Computed values

Q: What does r2SCAN+rVV10 give for a shorted metal-ferroelectric-metal structure of Pca2_1 HfO₂(001) with W(110) as top and bottom electrodes (8 cation planes thick, bcc W strained to fit the film, abrupt single-domain model, polarization counted from cubic fluorite, with 1 O removed for each outermost cation at its top interface, polarized away from the top interface, planes counted from the interface that the polarization points away from) (remark: not checked against measurements)?
A: The PDOS of cation plane 1 at the Fermi level is 0.38 per eV per cation, the PDOS of cation plane 2 at the Fermi level is 0.015 per eV per cation, the PDOS of cation plane 3 at the Fermi level is 0.0012 per eV per cation, the PDOS of cation plane 4 at the Fermi level is 9.2e-05 per eV per cation, the PDOS of cation plane 5 at the Fermi level is 5.6e-05 per eV per cation and the PDOS of cation plane 6 at the Fermi level is 0.00061 per eV per cation.

Task: estimate the DD-PBE0 on HSE06 geometries result for S at a substitutional site complexed with a native C interstitial in diamond (C) (charge +1, spin 1/2, about C1 symmetry, nucleus: C with 4 C at 1.50 to 1.56 Å, 2.19 Å from the atom with the most spin).
Answer: isotropic ¹³C hyperfine coupling constant 45.0 MHz, anisotropic ¹³C HFC A_aniso (A∥ = A_iso + 2A_aniso) 3.85 MHz and spin density integrated over the atom's Voronoi cell 0.034 electrons

Q: What does r2SCAN+rVV10 give for AlN in the wurtzite structure with 25% Mg and 25% Hf cation substitution and sequential dopant filling of adjacent basal planes (stress-free, Al24Mg12Hf12N48 cell, single domain) (remark: not checked against measurements)?
A: The e33 is 1.50 C m⁻², the e31 is -0.49 C m⁻², the e15 is -0.41 C m⁻² and the e31,eff of a substrate-clamped thin film is -1.23 C m⁻².

Q: What does transition-state theory on rev-vdW-DF2//r2SCAN+rVV10 give for the reaction Cl* + H* → HCl (ligand's removal by adsorbed hydrogen; following HCl → Cl* + H*) on clean Co(0001) (0.84 nm² cell) (remark: not checked against measurements; the products lie above the transition state)?
A: The log10(k/s⁻¹) at 100 °C is -9.2, the log10(k/s⁻¹) at 200 °C is -4.1, the log10(k/s⁻¹) at 300 °C is -0.7 and the log10(k/s⁻¹) at 400 °C is 1.7.